First-principles data

Q: What does DFT (r2SCAN) give for Cr₂Si [No. 63]?
A: The mean atomic volume is 12.7 Å³ per atom.

Task: estimate the r²SCAN+rVV10 result for C₂F₂Ge₅ [No. 2].
Answer: mean atomic volume 18.2 Å³ per atom

Task: estimate the DFT (r2SCAN) result for Au₃GaO₄ [No. 65].
Answer: mean atomic volume 13.3 Å³ per atom

Q: What does DFT (r2SCAN) give for CoGe7 [P-1]?
A: The mean atomic volume is 20.4 Å³ per atom.